Computed values

When tetragonal TiMoC2 (No. 123) (on the lattice of TiZrC2) is calculated with DFT-PBEsol, the second-order elastic constant C13 is 72.36 GPa, the second-order elastic constant C33 is 369.1 GPa, the second-order elastic constant C44 is 153.3 GPa, the νH is 0.167, the isotropic aggregate VP is 7.697 km s⁻¹ and the transverse wave speed cT in a polycrystalline solid is 4.867 km s⁻¹.

We ran DFT-PBEsol on Na4Cl3Br (P4/mmm) and found that its calculated bandgap energy is 3.0 eV.

We ran DFT-PBE on monoclinic In4N3Cl3 (No. 8) (+0.5% biaxial strain in the (001) plane) and found that its average volume per atom is 22 Å³ per atom.

We ran DFT (LDA) on tetragonal BaZnVO4 (No. 107) and found that its DOS near EF (about ±0.2 eV) is 0.399 states/eV per atom.

We ran MACE-MPA-0 (machine-learned potential) on orthorhombic CaAgO2 (No. 67) (+1.2% uniaxial strain along [001]) and found that its average volume per atom is 14 Å³ per atom.

When trigonal lithium indium telluride (No. 156) (+1.5% biaxial strain in the (0001) plane) is calculated with DFT-PBEsol, the relative change in the (0001) interplanar spacing is -1.135 %.

When cubic BaSrMnWO6 (No. 216) (at 4 GPa) is calculated with DFT-r2SCAN (remark: doubtful: the k-mesh, or the interpolation on it, may be too coarse), the highest spin moment of any atom is 4.009 μ_B.

When Na2MgF4 (I4/mmm) is calculated with HSE06@PBE, the calculated minimum direct band gap is 8.286 eV.